Simulation summary

Bi$_{2}$AuY (space group P4/mmm), neutral point defect $\mathrm{V_{Y}}$, 32-atom supercell, referenced to the pure elements
functional: GGA-PBEsol
E$_{f}$: 2.00 eV

Mo$_{3}$WS$_{6}$Se$_{2}$ (space group Imm2), neutral point defect $\mathrm{V_{S}}$ (site 2 of 3), 24-atom supercell, referenced to the pure elements
functional: r²SCAN
remark: doubtful: it includes the strain energy of another functional's geometry
E$_{f}$: 3.08 eV

AlGaB$_{2}$P$_{4}$ (space group Cm), neutral point defect $\mathrm{V_{P}}$ (site 3 of 4), 32-atom supercell, referenced to the pure elements
functional: GGA-PBEsol
E$_{f}$: 3.73 eV

IrRb$_{4}$O$_{4}$ (space group I4/m), neutral point defect $\mathrm{V_{O}}$, 36-atom supercell, referenced to the pure elements
functional: r2SCAN+rVV10
remark: not the ground state; doubtful: it includes the strain energy of another functional's geometry
E$_{f}$: 4.13 eV

Cu$_{5}$AsSe$_{6}$ (space group C2/m), neutral point defect $\mathrm{V_{Se}}$ (site 1 of 2), 36-atom supercell, referenced to the pure elements
functional: r²SCAN
E$_{f}$: 0.71 eV

Bi$_{3}$Mg$_{4}$K (space group P4/mmm), neutral point defect $\mathrm{Mg_{i}}$, 32-atom supercell, referenced to the pure elements
functional: AM05
remark: doubtful: it includes the strain energy of another functional's geometry
E$_{f}$: 0.67 eV

Ti$_{2}$Si (space group P31m), neutral point defect $\mathrm{V_{Ti}}$ (11-fold site), Si-rich limit, 27-atom supercell
functional: r2SCAN-L
remark: doubtful: it includes the strain energy of another functional's geometry
E$_{f}$: 2.70 eV

WNbS$_{4}$ (space group R3m), neutral point defect $\mathrm{W_{Nb}}$ (site 2 of 2), 36-atom supercell, referenced to the pure elements
functional: optB88-vdW
remark: doubtful: it includes the strain energy of another functional's geometry
E$_{f}$: 0.56 eV

GaRu$_{3}$Ti$_{2}$ (space group P4/mmm), neutral point defect $\mathrm{V_{Ga}}$, 24-atom supercell, referenced to the pure elements
functional: BEEF-vdW
remark: doubtful: it includes the strain energy of another functional's geometry
E$_{f}$: 3.10 eV

MgBaSiS$_{4}$ (space group P2$_{1}$/m), neutral point defect $\mathrm{S_{i}}$, 28-atom supercell, referenced to the pure elements
functional: GAM
E$_{f}$: 0.34 eV

PtSnTiS$_{6}$ (space group Cm), neutral point defect $\mathrm{Ti_{i}}$, 27-atom supercell, referenced to the pure elements
functional: LDA
remark: doubtful: it includes the strain energy of another functional's geometry
E$_{f}$: -2.36 eV

KH$_{3}$Cu$_{2}$P$_{2}$O$_{8}$F$_{2}$ (space group C2/m), neutral point defect $\mathrm{F_{i}}$, 36-atom supercell, referenced to the pure elements
functional: SevenNet-0 (machine-learned potential)
E$_{f}$: -0.94 eV

Al$_{3}$In$_{3}$P$_{2}$As$_{4}$ (space group C222), neutral point defect $\mathrm{Al_{In}}$ (next to 2 As and 2 P), 24-atom supercell, referenced to the pure elements
functional: HSE
remark: doubtful: it includes the strain energy of another functional's geometry
E$_{f}$: -0.54 eV

Hf2Ti2CN3 (space group R3m), neutral Ti vacancy (next to 3 C and 3 N), 32-atom cell, from the pure elements
functional: PET-OMat-S (machine-learned potential)
E$_{f}$: 5.22 eV

Sc$_{6}$Se$_{5}$S (space group C2/m), neutral point defect $\mathrm{S_{i}}$, 36-atom supercell, referenced to the pure elements
functional: MS-B86bl
remark: doubtful: it includes the strain energy of another functional's geometry
E$_{f}$: 2.15 eV

V3FeGaSe8 (space group R3m), neutral Se vacancy (next to 1 Ga and 3 V), 26-atom cell, from the pure elements
functional: PET-OMat-S (machine-learned potential)
E$_{f}$: 2.30 eV